{"formula": "LiMo2S4", "sg": "I4_122, No. 98", "xc": "r2SCAN", "mean atomic volume [Å3/atom]": 18.8}
{"formula": "YbZnGe", "sg": "P63mc", "xc": "r2SCAN", "heat of formation [eV per atom]": -0.65}